First-principles data

Compound	Symmetry	System	Theory	Remark	Result
AlCoGaRu	P4mm, #99	-	GGA-PBE	-	lowest optical phonon at the zone centre (negative if imaginary) 155.3 cm⁻¹
CsCl-type AlCo	-	(110) slab, 8.0 Å film	revPBE	-	density of states within about 0.2 eV of the Fermi level 0.698 states/eV per atom
Cu9Ni	P-6m2, #187	-	WC	-	density of states within about 0.4 eV of the Fermi level 0.458 states/eV per atom; largest spin moment on one atom 0.012 μB
tetragonal ZrOS	P4/nmm	(101) surface, 9.3 Å film	revPBE	-	ionization potential 5.1 eV
Al5GaP6	Cm, #8	-	GGA-PBE	-	calculated widest gap near the Fermi level 1.854 eV; calculated gap between filled and empty levels 1.854 eV
CSi7	P3m1, #156	(11-20) slab, 3.6 Å film	WC	-	ionization potential 5.0 eV
AlAs4Ga3	Amm2, #38	bismuth substitutional on arsenic (next to 4 Ga), 1 in 16	LAK	doubtful: it includes the strain energy of another functional's geometry	substitution energy 1.5 eV
AlGaZnO4	Imma	Li substituting for Zn, 1 in 4	r²SCAN	-	net spin moment of the cell 1 μB; largest spin moment on one atom 0.124 μB